Calculated properties

Formula	Symmetry	System	Theory	Remark	Result
pseudo-hollandite TlCr5S8	-	Vac_Cr (q = 0) (site 3 of 3), simulation box of 28 atoms	HSE06	not the ground state; doubtful: a reported test of magnetic order or of stability may not show what is said of it	net spin magnetization integrated over the cell 24 Bohr magnetons
Cd3Zn3Se5Te	P3m1, #156	Ga_Zn (site 2 of 3), on 1 of 12 sublattice sites	r²SCAN+D3(BJ)-ATM	doubtful: the moment doesn't fit the electron count, so bands are partly filled on this k-mesh	net spin magnetization integrated over the cell 0.556 Bohr magnetons; largest on-site spin moment 0.141 Bohr magnetons
RhBO3	R-3c	Pt substituting for Rh, 1 in 8	mBJ	-	net spin magnetization integrated over the cell 1 Bohr magnetons; largest on-site spin moment 0.539 Bohr magnetons
LiBr	F-43m, #216	Te_Br, on 1 of 27 sublattice sites	PBEsol	-	net spin magnetization integrated over the cell 1 Bohr magnetons; largest on-site spin moment 0.466 Bohr magnetons
Sr3IrO6	P2_1/c, #14	Vac_Sr (q = 0) (8-fold site), simulation box of 40 atoms	r²SCAN+D3(BJ)-ATM	not the ground state	net spin magnetization integrated over the cell 10 Bohr magnetons; largest on-site spin moment 1.295 Bohr magnetons
Li8TeS3	Pm-3m, #221	As_Te, on 1 of 4 sublattice sites	r²SCAN	-	net spin magnetization integrated over the cell 1 Bohr magnetons; largest on-site spin moment 0.296 Bohr magnetons
K2NaSbO4	I-4	neutral Sb vacancy, 32-atom cell	mTASK	-	net spin magnetization integrated over the cell 5 Bohr magnetons; largest on-site spin moment 1.116 Bohr magnetons
tetragonal CsAgCl2	-	Vac_Ag (q = 0), simulation box of 32 atoms	WC	doubtful	net spin magnetization integrated over the cell 0.000 Bohr magnetons; largest on-site spin moment 0.000 Bohr magnetons
AcOBr	P4/nmm, #129	Ac_i (q = 0), simulation box of 24 atoms	PBEsol	-	net spin magnetization integrated over the cell 1 Bohr magnetons; largest on-site spin moment 0.130 Bohr magnetons
Na2Li2ZrO4	C2/m, #12	Li_i (q = 0), simulation box of 27 atoms	r²SCAN	doubtful: two programs disagree under PBEsol	net spin magnetization integrated over the cell 1 Bohr magnetons
MgAg2SnS4	P-42m	Cl substituting for S, 1 in 16	r²SCAN+D3(BJ)-ATM	-	net spin magnetization integrated over the cell 1 Bohr magnetons; largest on-site spin moment 0.191 Bohr magnetons
Zr2I5Cl	Amm2	Te substituting for I (site 2 of 3), 5% Te	LDA	doubtful	net spin magnetization integrated over the cell 0.001 Bohr magnetons; largest on-site spin moment 0.001 Bohr magnetons